Simulation summary

[hybrid DFT (HSE06)] Sc-Zr-Co-Zn compound ScZrCoZn [No. 99]: density of states within about 0.4 eV of the Fermi energy = 0.487 states/eV per atom, spin polarization near the Fermi level = 6.54 %, largest on-site spin moment = 1.783 μ_B
[DFT (r2SCAN)] Rh-Pt-Au-Zn compound Rh3Pt3Au2Zn4 [No. 139], -0.8% [001] uniaxial strain: density of states within about 0.4 eV of the Fermi energy = 0.632 states/eV per atom, elastic strain energy = 0.210 meV atom⁻¹, uniaxial stress (tension positive) = -0.432 GPa
[DFT-PBEsol] CoGe [Pnma], on the lattice of CoSi: density of states within about 0.4 eV of the Fermi energy = 0.574 states/eV per atom, spin polarization near the Fermi level = -5.74 %, largest on-site spin moment = 0.149 μ_B
[DFT (LDA)] ordered Ta0.75Nb0.25Se2 [No. 166]: density of states within about 0.4 eV of the Fermi energy = 0.493 states/eV per atom
[DFT (r2SCAN)] Sc-Ni-Ru-Ir compound Sc6NiRu2Ir3 [No. 12]: density of states within about 0.4 eV of the Fermi energy = 0.329 states/eV per atom
[DFT (LDA)] Ir-Cd-Al-Ga compound Ir6Cd3Al2Ga [No. 65]: density of states within about 0.4 eV of the Fermi energy = 0.470 states/eV per atom
[hybrid DFT (HSE06)] As3La6SbSe2 [No. 5]: density of states within about 0.4 eV of the Fermi energy = 0.284 states/eV per atom
[rVV10] ordered VSe1.5Te0.5 [No. 187]: density of states within about 0.4 eV of the Fermi energy = 0.536 states/eV per atom, spin polarization near the Fermi level = -24.70 %, Voigt–Reuss–Hill shear modulus = 17.00 GPa, aggregate Young's modulus Y (VRH) = 44.51 GPa, C11 = 97.75 GPa, C12 = 45.11 GPa
[rev-vdW-DF2] Zn-In-Al compound ZnInAl [No. 129] (remark: doubtful): density of states within about 0.4 eV of the Fermi energy = 0.335 states/eV per atom
[rVV10] Pb4S3SeTe4 [P3m1]: density of states within about 0.4 eV of the Fermi energy = 0.850 states/eV per atom
[DFT (LDA)] ScTe2 [P-1]: density of states within about 0.4 eV of the Fermi energy = 0.292 states/eV per atom
[MS1] Ti2CuAg3 [P-6m2]: density of states within about 0.4 eV of the Fermi energy = 0.721 states/eV per atom, TiCu2–TiAg2 mixing energy (P6/mmm endmembers as reference) = 32.38 meV atom⁻¹